Relaxed structures from a DFT study of interstitial O near the interface of GeO2 on Ge(001)

They can include metastable forms and reference structures, such as a clean host or a free molecule. Learned potentials proposed many of the starting structures, and made any amorphous part.

A periodic cell (Ge124H6O64), relaxed in r2SCAN:
194
Lattice="11.3532 0 0 0 11.3532 0 0.4811 -0.3806 28.5721" pbc="T T T"
H 4.362 9.291 0.046
O 5.022 4.832 0.101
O 5.805 0.582 0.575
O 3.171 2.842 0.816
O 8.587 8.245 0.783
H 11.156 5.442 1.011
Ge 7.227 1.381 1.303
Ge 2.046 7.445 1.277
Ge 9.772 9.489 1.303
Ge 1.98 1.665 1.435
Ge 4.294 4.04 1.507
Ge 10.194 4.372 1.521
Ge 3.876 9.181 1.472
Ge 7.465 7.126 1.654
Ge 0.212 8.415 2.641
Ge 8.62 11.208 2.64
Ge 2.963 5.651 2.74
Ge 3.07 11.194 2.693
Ge 0.196 2.77 2.751
Ge 5.938 2.807 2.817
Ge 5.748 8.375 2.848
Ge 8.761 5.613 3.018
Ge 4.515 1.275 4.137
Ge 10.086 1.283 4.079
Ge 1.538 9.896 4.136
Ge 1.571 4.218 4.184
Ge 7.202 9.883 4.159
Ge 7.275 4.19 4.307
Ge 4.412 6.929 4.269
Ge 10.237 7.068 4.252
Ge 3.056 2.75 5.508
Ge 0.133 -0.075 5.577
Ge 5.872 -0.072 5.649
Ge 8.725 2.713 5.59
Ge 2.977 8.444 5.572
Ge 8.7 8.486 5.55
Ge 0.224 5.611 5.673
Ge 5.834 5.573 5.703
Ge 1.612 1.356 6.932
Ge 7.304 1.336 7.049
Ge 10.123 4.166 7.011
Ge 7.292 7.065 6.991
Ge 4.415 9.851 7.005
Ge 10.085 9.871 7.033
Ge 4.416 4.13 7.056
Ge 1.625 7.028 7.071
Ge 2.992 -0.066 8.389
Ge 0.238 2.765 8.385
Ge 8.693 5.623 8.384
Ge 0.164 8.441 8.441
Ge 5.864 8.46 8.423
Ge 8.699 -0.071 8.483
Ge 5.867 2.741 8.454
Ge 3.034 5.592 8.479
Ge 4.409 1.325 9.837
Ge 10.212 1.343 9.813
Ge 7.292 4.221 9.808
Ge 1.605 9.861 9.833
Ge 1.596 4.162 9.882
Ge 4.475 7.035 9.862
Ge 10.088 7.014 9.851
Ge 7.245 9.875 9.892
Ge 8.827 2.85 11.124
Ge 0.209 -0.105 11.278
Ge 5.793 -0.058 11.295
Ge 3.019 2.725 11.296
Ge 5.869 5.596 11.269
Ge 11.52 5.606 11.264
Ge 8.67 8.434 11.281
Ge 3.052 8.484 11.261
Ge 7.34 1.483 12.416
Ge 1.603 7.05 12.626
Ge 1.63 1.27 12.737
Ge 4.407 4.212 12.684
Ge 10.124 4.207 12.722
Ge 7.239 7.025 12.715
Ge 10.11 9.848 12.689
Ge 4.383 9.892 12.798
Ge 8.592 0.023 13.874
Ge 6.112 2.954 13.913
Ge 11.567 2.714 14.072
Ge 2.965 5.632 14.073
Ge 8.709 5.678 14.135
Ge 11.56 8.392 14.108
Ge 5.773 8.401 14.156
Ge 2.901 -0.164 14.331
O 5.614 1.501 14.803
Ge 10.057 1.27 15.35
Ge 7.279 9.919 15.321
Ge 1.632 4.142 15.476
Ge 7.308 4.295 15.562
Ge 4.255 7.038 15.622
Ge 10.186 6.992 15.562
Ge 1.479 9.737 15.732
Ge 4.344 0.996 15.953
Ge 9.131 8.961 16.555
Ge 8.939 2.91 16.738
Ge 10.848 10.782 16.722
Ge 3.306 3.038 16.939
Ge 11.353 5.274 16.885
Ge 5.621 5.482 16.898
Ge 6 10.954 17.087
O 10.122 4.078 17.31
Ge 2.885 8.37 17.285
O 4.528 4.209 17.501
H 6.817 0.528 17.982
H 0.579 5.621 18.235
O 6.315 6.419 18.247
O 8.354 8.805 18.162
O 10.802 0.174 18.349
O 8.43 2.155 18.265
O 2.442 2.539 18.41
Ge 4.638 9.586 18.486
O 2.032 7.382 18.57
O 10.621 7.471 19.339
O 3.87 10.993 19.268
O 6.76 3.881 19.571
Ge 9.151 8.397 19.659
O 1.067 9.7 19.669
Ge 8.258 2.974 19.789
Ge 6.313 7.162 19.835
Ge 0.907 7.964 19.794
O 5.344 8.614 19.793
Ge 11.057 10.779 19.898
Ge 2.606 2.967 20.093
O 9.66 3.939 20.155
O 3.877 4.145 20.284
O 7.924 7.483 20.478
O 9.676 9.854 20.488
O 1.156 3.785 20.584
Ge 5.533 4.338 20.752
Ge 3.945 0.185 20.913
O 11.507 0.703 20.965
O 5.696 6.05 21.05
O 2.878 1.547 21.066
O 8.051 1.819 21.085
O 5.603 0.604 21.292
Ge 10.942 3.866 21.338
O 1.213 7.537 21.461
O 3.46 10.215 21.931
Ge 6.601 1.805 22.066
O 10.825 5.399 22.123
O 5.892 3.405 22.185
O 10.642 2.704 22.599
O 5.67 8.387 22.592
Ge 11.215 1.058 22.651
Ge 0.396 6.704 22.781
O 10.042 -0.065 23.23
Ge 4.405 9.472 23.19
O 3.384 2.821 23.583
O 10.431 7.559 23.608
O 1.264 0.957 23.693
O 7.051 1.417 23.689
O 7.695 6.402 23.72
Ge 6.102 7.149 23.785
O 1.683 6.234 23.877
H 3.929 3.501 23.997
O 4.658 6.113 23.969
O 3.208 8.601 24.116
O 5.027 10.798 24.15
Ge 3.168 6.909 24.546
Ge 6.579 0.039 24.641
Ge 2.087 2.221 24.579
Ge 9.232 6.724 24.609
O 7.935 10.283 24.653
Ge 9.531 -0.325 24.89
O 0.985 3.542 24.864
O 10.046 5.252 25.107
O 6.015 8.218 25.186
O 10.523 9.76 25.539
H 9.502 0.936 25.73
O 2.799 1.513 26.01
Ge 11.242 4.308 25.97
O 8.738 7.635 26.035
O 6.434 0.668 26.269
O 3.08 6.68 26.278
Ge 7.095 8.021 26.532
O 1.732 10.165 26.499
O 10.385 3.002 26.778
O 0.455 7.717 26.927
Ge 11.545 9.438 26.889
Ge 2.661 0.156 27.082
O 0.861 5.091 27.208
O 6.396 6.618 27.296
Ge 1.739 6.614 27.43
O 6.915 9.464 27.504
O 4.208 10.795 27.479
O 8.136 4.368 27.645
Ge 5.949 10.95 27.552
Ge 9.37 3.234 28.201
Ge 6.964 5.42 28.442
O 10.809 9.933 28.403
O 1.78 0.67 28.503
O 8.614 1.662 28.5

A periodic cell (Ge124H6O64), relaxed in r2SCAN:
194
Lattice="11.3532 0 0 0 11.3532 0 0.4811 -0.3806 28.5721" pbc="T T T"
H 4.322 9.236 0.015
O 4.989 4.799 0.068
O 5.776 0.56 0.582
O 3.137 2.805 0.78
O 8.546 8.201 0.751
H 11.125 5.415 1.004
Ge 7.21 1.355 1.292
Ge 2.013 7.408 1.258
Ge 9.733 9.441 1.277
Ge 1.939 1.631 1.391
Ge 3.84 9.138 1.445
Ge 4.259 4.001 1.473
Ge 10.162 4.338 1.497
Ge 7.428 7.082 1.63
Ge 0.167 8.367 2.615
Ge 3.022 11.153 2.647
Ge 8.584 11.161 2.617
Ge 0.155 2.725 2.718
Ge 2.922 5.604 2.712
Ge 5.892 2.767 2.795
Ge 5.708 8.329 2.82
Ge 8.717 5.567 2.993
Ge 10.044 1.239 4.05
Ge 4.454 1.228 4.107
Ge 7.158 9.835 4.133
Ge 1.491 9.859 4.094
Ge 1.524 4.172 4.157
Ge 4.367 6.885 4.238
Ge 10.19 7.021 4.228
Ge 7.226 4.148 4.279
Ge 2.988 2.693 5.49
Ge 2.922 8.402 5.526
Ge 8.648 8.431 5.53
Ge 11.439 11.229 5.542
Ge 8.673 2.665 5.554
Ge 0.168 5.558 5.646
Ge 5.813 11.23 5.613
Ge 5.78 5.522 5.672
Ge 1.528 1.307 6.927
Ge 7.245 1.288 7.006
Ge 4.361 4.074 7.018
Ge 10.056 4.117 6.985
Ge 1.572 6.989 7.025
Ge 7.237 7 6.969
Ge 4.358 9.794 6.967
Ge 10.043 9.822 6.997
Ge 2.938 11.234 8.35
Ge 5.821 2.7 8.42
Ge 11.475 2.706 8.388
Ge 2.968 5.537 8.421
Ge 8.635 5.564 8.377
Ge 5.793 8.383 8.386
Ge 11.465 8.387 8.41
Ge 8.635 11.224 8.427
Ge 4.359 1.283 9.784
Ge 10.053 1.3 9.828
Ge 1.503 4.14 9.818
Ge 7.225 4.167 9.817
Ge 4.408 6.943 9.828
Ge 10.034 6.963 9.828
Ge 1.557 9.811 9.795
Ge 7.21 9.785 9.815
Ge 5.762 -0.15 11.18
Ge 2.95 2.724 11.189
Ge 8.652 2.776 11.232
Ge 2.966 8.362 11.209
Ge 11.458 11.188 11.196
Ge 5.81 5.538 11.28
Ge 11.452 5.559 11.253
Ge 8.617 8.375 11.258
Ge 7.143 1.338 12.538
Ge 1.532 1.279 12.561
Ge 1.478 7.039 12.64
Ge 4.415 9.76 12.636
Ge 10.099 9.758 12.646
Ge 4.3 4.156 12.671
Ge 10.054 4.158 12.727
Ge 7.21 6.95 12.72
Ge 8.645 -0.023 13.836
Ge 3.013 -0.089 13.963
Ge 5.615 2.584 14.036
Ge 11.568 2.695 14.035
Ge 2.899 5.633 14.064
Ge 5.808 8.402 14.149
Ge 8.592 5.537 14.182
Ge 0.343 8.589 14.167
O 4.304 1.255 14.686
Ge 10.113 1.234 15.33
Ge 7.387 9.903 15.316
Ge 10.243 6.982 15.429
Ge 1.624 4.1 15.485
Ge 7.086 4.011 15.588
Ge 4.261 7.053 15.58
Ge 2.225 10.596 16.273
Ge 9.302 8.944 16.537
Ge 4.136 0.94 16.604
Ge 8.93 2.847 16.744
Ge 11.086 10.822 16.72
Ge 11.314 5.279 16.833
Ge 5.594 5.495 16.926
Ge 6.231 11.066 17.086
Ge 3.248 3.187 17.154
O 9.932 4.22 17.194
Ge 3.143 8.506 17.325
O 4.363 4.465 17.699
H 7.136 0.549 17.98
O 8.501 8.893 18.144
H 0.517 5.646 18.195
O 6.372 6.499 18.185
O 10.76 0.189 18.341
O 8.528 2.145 18.327
Ge 4.959 9.615 18.513
O 2.228 2.871 18.576
O 2.146 7.61 18.566
O 4.124 11.037 19.25
O 10.78 7.604 19.277
O 6.871 3.919 19.613
Ge 9.272 8.435 19.642
Ge 8.369 2.996 19.831
Ge 6.481 7.157 19.81
Ge 1.022 8.141 19.812
O 5.691 8.714 19.845
O 1.134 9.89 19.792
Ge 11.043 10.888 19.926
O 9.824 3.907 20.136
Ge 2.614 3.016 20.272
O 3.998 4.052 20.436
O 8.126 7.373 20.401
O 9.722 9.88 20.532
Ge 5.651 4.364 20.812
Ge 4.042 0.207 20.907
O 11.345 0.885 20.961
O 2.836 1.449 21
O 1.292 3.838 21.028
O 5.768 6.092 21.012
O 8.141 1.864 21.145
O 5.644 0.748 21.339
Ge 10.963 3.934 21.462
O 1.26 7.622 21.469
O 3.575 10.186 21.861
Ge 6.698 1.876 22.14
O 10.779 5.522 22.112
O 6.072 3.51 22.277
O 5.737 8.383 22.606
Ge 11.127 1.148 22.679
O 10.554 2.8 22.726
Ge 0.418 6.782 22.773
Ge 4.462 9.465 23.173
O 9.992 -0.013 23.254
O 3.407 2.775 23.541
O 10.471 7.62 23.649
O 1.221 0.989 23.65
O 7.736 6.414 23.734
O 7.11 1.431 23.754
O 1.707 6.256 23.842
Ge 6.138 7.149 23.807
H 3.925 3.493 23.926
O 4.686 6.12 23.964
O 3.247 8.611 24.09
O 5.05 10.814 24.122
Ge 2.097 2.208 24.546
Ge 3.189 6.919 24.529
Ge 9.273 6.746 24.622
Ge 6.59 0.038 24.663
O 7.936 10.272 24.687
Ge 9.523 -0.317 24.919
O 1.048 3.561 24.876
O 10.085 5.265 25.095
O 6.033 8.22 25.204
O 10.546 9.772 25.518
H 9.491 0.924 25.785
O 2.813 1.448 25.946
Ge 11.259 4.296 25.961
O 8.761 7.637 26.056
O 6.417 0.65 26.292
O 3.077 6.682 26.259
O 1.744 10.099 26.503
Ge 7.112 8.007 26.55
O 10.38 2.989 26.745
O 11.788 7.682 26.9
Ge 11.539 9.404 26.877
Ge 2.653 0.12 27.051
O 0.869 5.068 27.213
O 6.4 6.587 27.27
Ge 1.735 6.599 27.412
O 6.913 9.442 27.532
O 4.193 10.765 27.48
O 8.107 4.321 27.613
Ge 5.932 10.919 27.562
Ge 9.353 3.203 28.169
O 1.745 0.664 28.445
Ge 6.94 5.374 28.415
O 10.787 9.892 28.385
O 8.603 1.629 28.485

A periodic cell (Ge124H6O64, charge -2), relaxed in r2SCAN:
194
Lattice="11.3532 0 0 0 11.3532 0 0.4811 -0.3806 28.5721" pbc="T T T"
H 4.321 9.264 0.019
O 4.994 4.805 0.069
O 5.779 0.581 0.567
O 8.548 8.22 0.748
O 3.141 2.822 0.78
H 11.125 5.418 0.992
Ge 7.212 1.372 1.295
Ge 2.018 7.425 1.273
Ge 9.737 9.457 1.289
Ge 1.947 1.647 1.41
Ge 4.264 4.016 1.484
Ge 10.166 4.351 1.513
Ge 3.845 9.158 1.451
Ge 7.435 7.104 1.646
Ge 0.174 8.389 2.625
Ge 8.589 11.181 2.624
Ge 0.162 2.738 2.733
Ge 2.93 5.619 2.725
Ge 3.03 11.169 2.66
Ge 5.903 2.788 2.801
Ge 5.712 8.349 2.83
Ge 8.727 5.589 3.006
Ge 4.465 1.248 4.109
Ge 10.053 1.252 4.067
Ge 1.499 9.877 4.113
Ge 7.163 9.856 4.143
Ge 1.534 4.186 4.169
Ge 10.202 7.043 4.239
Ge 7.239 4.167 4.295
Ge 4.375 6.902 4.255
Ge 3.001 2.705 5.495
Ge 8.654 8.45 5.534
Ge 8.688 2.684 5.575
Ge 2.933 8.419 5.55
Ge 0.095 11.247 5.566
Ge 5.816 11.253 5.616
Ge 5.794 5.543 5.692
Ge 0.18 5.575 5.652
Ge 1.551 1.327 6.945
Ge 7.245 1.307 7.013
Ge 4.375 4.077 7.026
Ge 10.084 4.137 7.005
Ge 1.584 6.992 7.042
Ge 7.251 7.03 6.989
Ge 4.369 9.825 6.983
Ge 10.039 9.838 7.011
Ge 2.956 -0.094 8.38
Ge 8.626 -0.107 8.434
Ge 0.159 2.727 8.407
Ge 5.827 2.708 8.446
Ge 2.985 5.532 8.428
Ge 8.647 5.577 8.383
Ge 5.809 8.43 8.398
Ge 11.466 8.394 8.412
Ge 4.374 1.295 9.839
Ge 10.055 1.323 9.807
Ge 7.246 4.179 9.828
Ge 4.433 6.953 9.799
Ge 10.043 6.975 9.843
Ge 1.554 9.819 9.789
Ge 1.565 4.128 9.871
Ge 7.194 9.849 9.867
Ge 8.648 2.759 11.237
Ge 2.974 8.345 11.159
Ge 11.43 11.2 11.159
Ge 5.77 -0.088 11.299
Ge 3.021 2.734 11.298
Ge 5.811 5.546 11.263
Ge 11.481 5.564 11.251
Ge 8.621 8.414 11.256
Ge 1.508 1.225 12.543
Ge 1.507 7.044 12.635
Ge 4.354 9.718 12.63
Ge 7.118 1.483 12.662
Ge 10.077 4.16 12.705
Ge 7.217 6.979 12.695
Ge 10.1 9.783 12.659
Ge 4.484 4.136 12.762
Ge 8.621 0.003 13.834
Ge 11.575 2.668 14.016
Ge 2.962 5.617 13.999
Ge 2.774 11.028 13.96
Ge 8.715 5.667 14.132
Ge 5.771 8.381 14.145
Ge 0.367 8.594 14.168
Ge 5.723 2.679 14.34
O 3.918 0.854 14.701
Ge 10.091 1.243 15.34
Ge 7.335 9.908 15.301
Ge 1.697 4.075 15.403
Ge 10.3 7.009 15.421
Ge 7.3 4.229 15.485
Ge 4.261 6.983 15.601
Ge 2.014 10.341 16.253
Ge 3.925 0.737 16.515
Ge 9.236 8.918 16.511
Ge 8.997 2.959 16.71
Ge 10.969 10.776 16.718
Ge 11.427 5.28 16.763
Ge 5.678 5.448 16.893
Ge 3.32 3.076 17.038
Ge 6.116 11.07 17.037
O 10.184 4.126 17.298
Ge 3.094 8.388 17.361
O 4.551 4.247 17.595
H 6.98 0.577 17.953
H 0.701 5.73 18.068
O 8.479 8.788 18.144
O 6.287 6.47 18.245
O 8.494 2.216 18.263
O 10.699 0.148 18.359
O 2.271 2.906 18.496
Ge 4.924 9.568 18.489
O 2.209 7.486 18.704
O 10.774 7.51 19.327
O 4.06 10.962 19.261
O 6.842 3.935 19.622
Ge 9.264 8.367 19.637
Ge 8.337 3.005 19.789
Ge 6.45 7.153 19.84
Ge 1.016 8.066 19.841
O 1.111 9.814 19.761
O 5.647 8.701 19.865
Ge 11.028 10.82 19.913
Ge 2.624 3.048 20.184
O 9.763 3.938 20.166
O 3.951 4.154 20.421
O 8.1 7.354 20.436
O 9.717 9.812 20.535
Ge 5.618 4.376 20.808
Ge 4.019 0.192 20.884
O 11.394 0.8 20.958
O 2.895 1.509 20.968
O 1.266 3.812 20.955
O 8.109 1.844 21.086
O 5.786 6.091 21.088
O 5.642 0.652 21.357
Ge 10.954 3.911 21.436
O 1.24 7.619 21.526
O 3.504 10.236 21.915
Ge 6.676 1.84 22.09
O 6.002 3.451 22.246
O 10.79 5.47 22.164
O 5.7 8.411 22.612
Ge 11.149 1.109 22.656
O 10.56 2.751 22.685
Ge 0.401 6.758 22.803
O 10.009 -0.045 23.246
Ge 4.424 9.491 23.185
O 3.388 2.795 23.552
O 1.229 0.977 23.657
O 7.113 1.416 23.711
O 7.706 6.413 23.734
O 10.444 7.603 23.658
Ge 6.11 7.157 23.787
H 3.901 3.517 23.935
O 1.682 6.256 23.897
O 4.66 6.126 23.96
O 3.223 8.618 24.108
O 5.033 10.812 24.162
Ge 2.078 2.218 24.547
Ge 3.174 6.928 24.548
Ge 6.587 0.046 24.648
Ge 9.241 6.739 24.625
O 7.928 10.271 24.676
Ge 9.519 -0.324 24.906
O 1.003 3.555 24.858
O 10.044 5.258 25.114
O 6.012 8.211 25.2
O 10.527 9.766 25.531
H 9.487 0.926 25.76
O 2.791 1.486 25.964
Ge 11.243 4.305 25.964
O 8.737 7.638 26.055
O 6.432 0.67 26.276
O 3.089 6.692 26.278
Ge 7.088 8.011 26.548
O 1.728 10.139 26.488
O 10.377 2.997 26.759
O 11.804 7.698 26.89
Ge 11.539 9.417 26.882
Ge 2.647 0.145 27.058
O 0.871 5.081 27.195
O 6.388 6.598 27.287
Ge 1.74 6.61 27.429
O 4.196 10.788 27.449
O 6.905 9.46 27.509
Ge 5.934 10.943 27.55
O 8.111 4.344 27.622
Ge 9.352 3.219 28.186
Ge 6.942 5.39 28.436
O 10.793 9.904 28.39
O 1.751 0.675 28.459
O 8.596 1.644 28.476

A periodic cell (Ge124H6O64, charge -1, net moment 1 μB), relaxed in r2SCAN:
194
Lattice="11.3532 0 0 0 11.3532 0 0.4811 -0.3806 28.5721" pbc="T T T"
O 5.025 4.789 0.106
H 4.389 9.249 0.057
O 5.773 0.539 0.571
O 3.176 2.795 0.808
O 8.597 8.188 0.767
H 11.157 5.371 0.988
Ge 2.039 7.403 1.238
Ge 7.208 1.335 1.291
Ge 9.782 9.428 1.304
Ge 1.99 1.618 1.448
Ge 4.288 3.997 1.513
Ge 10.193 4.309 1.51
Ge 3.878 9.123 1.478
Ge 7.474 7.079 1.66
Ge 0.222 8.358 2.642
Ge 8.619 11.159 2.623
Ge 0.197 2.715 2.75
Ge 2.947 5.609 2.732
Ge 3.095 11.145 2.68
Ge 5.931 2.758 2.823
Ge 5.759 8.33 2.842
Ge 8.77 5.558 3.01
Ge 4.509 1.219 4.149
Ge 10.087 1.222 4.076
Ge 1.556 9.85 4.124
Ge 1.571 4.164 4.185
Ge 7.212 9.828 4.157
Ge 7.286 4.134 4.304
Ge 4.42 6.873 4.256
Ge 10.243 7.012 4.253
Ge 3.047 2.691 5.514
Ge 8.707 8.431 5.549
Ge 8.74 2.66 5.586
Ge 2.994 8.395 5.555
Ge 0.152 11.23 5.565
Ge 5.886 11.227 5.645
Ge 5.845 5.519 5.693
Ge 0.23 5.556 5.677
Ge 1.593 1.311 6.963
Ge 7.322 1.277 7.045
Ge 4.43 4.061 7.037
Ge 10.132 4.109 7.024
Ge 7.303 6.998 6.998
Ge 4.431 9.793 7.002
Ge 10.112 9.816 7.014
Ge 1.647 6.978 7.058
Ge 3.009 -0.111 8.378
Ge 0.214 2.716 8.44
Ge 5.887 2.688 8.442
Ge 3.051 5.52 8.446
Ge 8.707 5.562 8.401
Ge 0.188 8.391 8.424
Ge 5.878 8.394 8.424
Ge 8.743 11.232 8.462
Ge 4.419 1.287 9.828
Ge 7.3 4.147 9.824
Ge 4.486 6.933 9.837
Ge 10.124 6.962 9.844
Ge 1.614 9.824 9.814
Ge 10.161 1.302 9.886
Ge 1.613 4.135 9.892
Ge 7.304 9.813 9.853
Ge 5.857 -0.106 11.219
Ge 3.035 8.372 11.18
Ge 0.234 -0.141 11.282
Ge 3.058 2.717 11.3
Ge 8.742 2.781 11.252
Ge 5.897 5.524 11.275
Ge 11.54 5.575 11.294
Ge 8.721 8.381 11.275
Ge 7.225 1.396 12.582
Ge 4.646 9.582 12.552
Ge 1.648 1.272 12.723
Ge 4.449 4.164 12.733
Ge 7.375 6.871 12.69
Ge 1.615 7.036 12.666
Ge 10.154 9.806 12.689
Ge 10.16 4.143 12.756
Ge 8.643 -0.04 13.884
O 3.876 10.21 14.025
Ge 0.249 2.683 14.112
Ge 5.865 2.743 14.148
Ge 2.993 5.616 14.087
Ge 5.931 8.228 14.08
Ge 8.768 5.572 14.182
Ge 0.266 8.442 14.168
Ge 2.794 0.149 14.594
Ge 7.283 9.853 15.27
Ge 10.044 1.265 15.387
Ge 1.641 4.16 15.515
Ge 7.252 4.209 15.572
Ge 10.199 7.007 15.601
Ge 4.289 7.077 15.587
Ge 4.536 1.419 15.778
Ge 1.438 9.873 15.87
Ge 9.089 8.959 16.605
Ge 8.931 2.92 16.781
Ge 10.753 10.789 16.812
Ge 6.015 -0.219 16.868
Ge 11.359 5.291 16.923
Ge 5.643 5.545 16.896
Ge 3.368 3.185 17.001
O 10.121 4.092 17.332
Ge 2.939 8.461 17.271
O 4.459 4.441 17.651
H 6.981 0.548 17.77
O 6.462 6.479 18.176
O 8.343 8.847 18.23
O 8.424 2.176 18.318
H 0.596 5.614 18.278
O 10.669 0.192 18.432
O 2.521 2.551 18.427
Ge 4.705 9.747 18.383
O 2.09 7.483 18.576
O 3.957 -0.241 19.241
O 10.662 7.539 19.309
O 6.691 3.891 19.562
O 5.499 8.763 19.645
Ge 6.362 7.245 19.748
Ge 9.175 8.411 19.701
O 1.068 9.791 19.691
Ge 8.205 3.014 19.822
Ge 0.942 8.047 19.782
Ge 11.02 10.813 19.966
Ge 2.576 2.979 20.115
O 9.588 4.004 20.185
O 3.805 4.176 20.407
O 1.083 3.769 20.511
O 7.95 7.468 20.494
O 9.694 9.832 20.593
Ge 5.486 4.425 20.736
Ge 3.94 0.234 20.908
O 5.618 6.156 20.917
O 11.445 0.761 21.008
O 2.805 1.542 21.074
O 8.009 1.9 21.154
O 5.556 0.73 21.349
Ge 10.905 3.911 21.324
O 1.219 7.62 21.455
O 3.479 10.214 21.871
O 10.826 5.475 22.046
Ge 6.549 1.93 22.124
O 5.902 3.56 22.205
O 10.643 2.785 22.628
O 5.68 8.428 22.569
Ge 11.19 1.13 22.695
Ge 0.401 6.749 22.749
Ge 4.393 9.488 23.163
O 9.999 0.033 23.281
O 3.403 2.813 23.596
O 10.442 7.581 23.608
O 1.256 0.985 23.705
O 7.698 6.429 23.663
Ge 6.105 7.173 23.747
O 6.947 1.526 23.756
O 1.697 6.222 23.8
O 4.666 6.126 23.893
H 3.924 3.529 23.979
O 3.202 8.597 24.078
O 4.976 10.82 24.138
Ge 3.17 6.898 24.495
Ge 6.512 0.091 24.646
Ge 2.099 2.233 24.598
Ge 9.228 6.723 24.576
O 7.872 10.343 24.607
Ge 9.46 -0.278 24.923
O 0.997 3.556 24.864
O 10.016 5.223 25.028
O 6.001 8.197 25.176
O 10.417 9.779 25.561
H 9.408 0.957 25.795
Ge 11.197 4.294 25.936
O 2.81 1.531 26.03
O 8.718 7.602 26.013
O 3.068 6.606 26.212
O 6.371 0.663 26.292
O 1.655 10.241 26.404
Ge 7.077 7.986 26.525
O 10.346 2.977 26.734
O 0.485 7.725 26.75
Ge 11.523 9.431 26.841
Ge 2.641 0.149 27.073
O 0.774 5.105 27.178
O 6.385 6.588 27.298
Ge 1.712 6.602 27.368
O 4.168 10.724 27.442
O 6.916 9.448 27.471
O 8.129 4.344 27.629
Ge 5.908 10.905 27.553
Ge 9.354 3.197 28.184
Ge 6.96 5.386 28.446
O 10.856 9.855 28.405
O 1.778 0.632 28.511
O 8.582 1.629 28.479
